Simulation summary

With r2SCAN, we obtain for Ag₅AuPd₆ (space group Cmmm, No. 65) an interband ε2 at 0.5 eV of 16, an interband ε2 at 0.75 eV of 15, an interband ε2 at 1 eV of 19, an interband ε2 at 1.25 eV of 18, an interband ε2 at 1.5 eV of 16 and an interband ε2 at 2 eV of 13.

With r2SCAN, we obtain for Sr3Cu2Al7 (space group R-3m) an interband ε2 at 0.5 eV of 82, an interband ε2 at 0.75 eV of 45, an interband ε2 at 1 eV of 34, an interband ε2 at 1.25 eV of 29, an interband ε2 at 1.5 eV of 26 and an interband ε2 at 2 eV of 21.

With r2SCAN, we obtain for RuRh3Zn2 (space group P4/mmm) an interband ε2 at 0.5 eV of 126, an interband ε2 at 0.75 eV of 76, an interband ε2 at 1 eV of 63, an interband ε2 at 1.25 eV of 59, an interband ε2 at 1.5 eV of 47 and an interband ε2 at 2 eV of 30.

Calculations on Al₄Au₃SiSr₂ (space group P4̄m2, No. 115) with r2SCAN yield an interband ε2 at 0.5 eV of 66, an interband ε2 at 0.75 eV of 48, an interband ε2 at 1 eV of 34, an interband ε2 at 1.25 eV of 29, an interband ε2 at 1.5 eV of 19 and an interband ε2 at 2 eV of 14.

Calculations on Ag₄F₃ (space group Amm2, No. 38) with r2SCAN yield an interband ε2 at 0.5 eV of 5.6, an interband ε2 at 0.75 eV of 2.5, an interband ε2 at 1 eV of 3.1, an interband ε2 at 1.25 eV of 1.7, an interband ε2 at 1.5 eV of 3.4 and an interband ε2 at 2 eV of 3.3.

Calculations on GaIn₄Sr₅ (space group P4/mmm, No. 123) with r2SCAN yield an interband ε2 at 3 eV of 5.0 and an interband ε2 at 5 eV of 4.5.

With r2SCAN, we obtain for LaScSn (space group P4/nmm, No. 129) an interband ε2 at 0.5 eV of 16, an interband ε2 at 0.75 eV of 18, an interband ε2 at 1 eV of 14, an interband ε2 at 1.25 eV of 15, an interband ε2 at 1.5 eV of 13 and an interband ε2 at 2 eV of 18.

Calculations on AsGeZr₂ (space group R3̄m, No. 166) with r2SCAN yield an interband ε2 at 3 eV of 14 and an interband ε2 at 5 eV of 10.